Simulation summary

cobalt impurity at the (11-23)[1-100] symmetric tilt boundary in hexagonal close-packed ruthenium, substituting for Ru 1.2 Å from the boundary plane, one solute atom per 0.83 nm² by r2SCAN (remark: this method missed its lab check) => segregation energy from substitutional solution in bulk ruthenium (negative when the solute is bound) -0.38 eV